{"compound": "cubic tin monophosphide", "measured": "a = 5.536 Å (NaCl type, high-pressure phase quenched to ambient, powder X-ray diffraction)", "method": "DFT (r2SCAN)", "lattice constant a [Å]": 5.552}
{"compound": "hafnium-doped rocksalt Al0.67Sc0.33N, dopant site fraction 18.8%, compensating cation-vacancy site fraction 6.25%", "system": "fully relaxed Al20Sc16Hf9N48 supercell, one special quasi-random structure", "method": "DFT (r2SCAN)", "remark": "not checked against measurements", "lattice constant a [Å]": 4.343}
{"compound": "Ca-Ti co-doped wurtzite AlN with 16.7% Ca and 16.7% Ti on the cation sites", "system": "(0001) film, -1% biaxial strain, one Al32Ca8Ti8N48 SQS", "method": "DFT (LDA)", "remark": "not checked against measurements", "lattice constant a [Å]": 3.197, "lattice constant c [Å]": 5.092}
{"compound": "Sc-alloyed layered hexagonal AlN (buckling fixed at zero) with an overall Sc cation fraction of 50% and doped and undoped layers alternating along the c axis", "system": "Al24Sc24N48 supercell, zero stress", "method": "DFT-PBEsol", "lattice constant a [Å]": 3.516, "lattice constant c [Å]": 4.332}
{"compound": "AlN in the flat-layer P6_3/mmc-type hexagonal structure (planarity imposed), 16.7% of cation sites occupied by Y", "system": "epitaxially strained to the (0001) plane of the wurtzite phase at -2% biaxial strain, single Al40Y8N48 SQS", "method": "DFT (r2SCAN)", "remark": "not checked against measurements", "lattice constant a [Å]": 3.164, "lattice constant c [Å]": 5.000}
{"compound": "ZnO in the flat-layer P6_3/mmc-type hexagonal structure (planarity imposed), 8.33% of cation sites occupied by Be", "system": "fully relaxed Zn44Be4O48 supercell, one special quasi-random structure", "method": "DFT-PBEsol", "remark": "not checked against measurements", "lattice constant a [Å]": 3.338, "lattice constant c [Å]": 4.556}
{"compound": "La,H-codoped polar orthorhombic ZrO2 (Pca2₁) with La on 6.25% of cation sites and H on 3.12% of anion sites", "system": "fully relaxed Zr30La2O62H2 supercell, one special quasi-random structure", "method": "DFT-PBEsol", "remark": "not checked against measurements", "lattice constant a [Å]": 5.279, "lattice constant b [Å]": 5.080, "lattice constant c [Å]": 5.108}
{"compound": "wurtzite AlN with Zn on 6.25% of the cation sites and Mo on 2.08% of the cation sites", "system": "stress-free, one quasi-random Al44Zn3MoN48 cell", "method": "DFT (r2SCAN)", "remark": "not checked against measurements", "lattice constant a [Å]": 3.126, "lattice constant c [Å]": 4.999}
{"compound": "B2 CaHg", "measured": "a = 3.75 Å (cubic)", "method": "DFT (r2SCAN)", "lattice constant a [Å]": 3.756}
{"compound": "anatase (TiO2)_8 containing 1 substitutional Hf at Ti positions", "system": "P-42m, stress-free, parent anatase axes with a ≤ b", "method": "r2SCAN+rVV10", "remark": "not checked against measurements", "lattice constant a [Å]": 3.800, "lattice constant b [Å]": 3.800, "lattice constant c [Å]": 9.676, "volume per formula unit [Å³]": 34.92}
{"compound": "wurtzite Al0.75Sc0.25N with La on 8.33% of the cation sites", "system": "(0001) film at -1% biaxial strain, one quasi-random Al32Sc12La4N48 cell", "method": "DFT (r2SCAN)", "remark": "not checked against measurements", "lattice constant a [Å]": 3.263, "lattice constant c [Å]": 5.156}
{"compound": "B1-MgO/B1-BeO (111) superlattice", "system": "alternating layers 2 and 1 cation planes thick, no external stress, P1 structure, pseudocubic setting with a ≤ b ≤ c", "method": "DFT-PBEsol", "remark": "not checked against measurements; the rock-salt cell is probably only metastable; the rock-salt cell is far from its ideal form; functionals give different space groups", "lattice constant a [Å]": 4.170, "lattice constant b [Å]": 4.211, "lattice constant c [Å]": 4.244, "volume per formula unit [Å³]": 18.61, "largest deviation of a cell angle from 90° [degrees]": 2.7}
{"compound": "Mg-Ti co-doped h-BN-like AlN (4.17% Mg, 4.17% Ti of cation sites), constrained to be planar", "system": "fully relaxed Al44Mg2Ti2N48 supercell, one special quasi-random structure", "method": "r2SCAN+rVV10", "remark": "not checked against measurements", "lattice constant a [Å]": 3.308, "lattice constant c [Å]": 4.146}
{"compound": "anatase TiO2 with 1 Mg for Ti and 2 interstitial H in 16 formula units", "system": "lowest arrangement found, stress-free, space group P1, the ideal anatase cell's axes a ≤ b", "method": "DFT (LDA)", "remark": "not checked against measurements", "lattice constant a [Å]": 3.734, "lattice constant b [Å]": 3.739, "lattice constant c [Å]": 9.527, "volume per formula unit [Å³]": 33.25, "largest deviation of a cell angle from 90° [degrees]": 0.2}
{"compound": "GaN in the flat-layer P6_3/mmc-type hexagonal structure (planarity imposed), 8.33% of cation sites occupied by Lu", "system": "fully relaxed Ga44Lu4N48 supercell, one special quasi-random structure", "method": "DFT (r2SCAN)", "remark": "not checked against measurements", "lattice constant a [Å]": 3.355, "lattice constant c [Å]": 4.729}
{"compound": "zinc blende Al0.75Sc0.25N with Y on 4.17% of the cation sites", "system": "stress-free, one quasi-random Al34Sc12Y2N48 cell", "method": "DFT-PBEsol", "remark": "not checked against measurements", "lattice constant a [Å]": 4.529}